Co6Cd2CN (No. 123) by DFT-PBE → spin polarization near the Fermi level -47.43 %, largest atomic spin magnetic moment 1.140 Bohr magnetons
CrNb3S6 (No. 182) by DFT-PBEsol → spin polarization near the Fermi level 47.76 %, largest atomic spin magnetic moment 2.457 Bohr magnetons
CoNi2Ag3 (Cm) by DFT-PBEsol → spin polarization near the Fermi level -74.11 %, largest atomic spin magnetic moment 1.770 Bohr magnetons
VTaO4 (Cmmm), +2.4% uniaxial strain along [001] by DFT-PBE → spin polarization near the Fermi level 98.12 %, largest atomic spin magnetic moment 1.796 Bohr magnetons, E(ε) − E(0) 6.110 meV per atom, axial stress under uniaxial loading (tensile positive) 6.327 GPa
Li2CrFeO4 (No. 119) by DFT-PBE → spin polarization near the Fermi level -15.03 %, largest atomic spin magnetic moment 3.672 Bohr magnetons
Sr2ScReO6 (No. 225), ε_biax = +0.75% in the (001) plane by DFT-PBEsol (remark: doubtful) → spin polarization near the Fermi level 22.49 %, largest atomic spin magnetic moment 0.450 Bohr magnetons
SrCoNO2 (No. 123), ε_[110] = +1.6%, uniaxial by DFT-PBEsol (remark: doubtful) → spin polarization near the Fermi level -38.80 %, largest atomic spin magnetic moment 0.372 Bohr magnetons
VSnSe4 (P-3m1), -3.6% biaxial strain in the (0001) plane by PBE+D3(BJ) → spin polarization near the Fermi level 49.57 %, largest atomic spin magnetic moment 1.133 Bohr magnetons, E(ε) − E(0) 22.31 meV per atom, direction-averaged in-plane stress σip (positive for tension) -4.589 GPa
Mo2RhCoAl4 (R-3m), at 12 GPa by r2SCAN+rVV10 (remark: doubtful) → spin polarization near the Fermi level -72.04 %
anti-ThCr2Si2-type Er2BiO2 (No. 139), under an applied pressure of 8 GPa by DFT-PBEsol → spin polarization near the Fermi level -95.33 %, largest atomic spin magnetic moment 2.711 Bohr magnetons
MnFePd6 (No. 225) by DFT (LDA) (remark: doubtful) → spin polarization near the Fermi level -11.83 %
K2AgCoF6 (No. 225) by DFT-r2SCAN → spin polarization near the Fermi level -68.55 %, largest atomic spin magnetic moment 2.945 Bohr magnetons
Rb2AgTiF6 (No. 225) by DFT-PBE → spin polarization near the Fermi level 97.73 %, largest atomic spin magnetic moment 0.706 Bohr magnetons
H2CoO2 (No. 164) by DFT (LDA) → spin polarization near the Fermi level -100 %, largest atomic spin magnetic moment 2.523 Bohr magnetons
Fe2Co2Ni (R3m), +1.5% uniaxial strain along [11-20], other dimensions held by DFT-PBEsol → spin polarization near the Fermi level -46.81 %, largest atomic spin magnetic moment 2.443 Bohr magnetons, E(ε) − E(0) 1.964 meV per atom, axial stress under uniaxial loading (tensile positive) 4.669 GPa
TiVO4 (No. 65) by DFT-PBE → spin polarization near the Fermi level 99.64 %, largest atomic spin magnetic moment 0.953 Bohr magnetons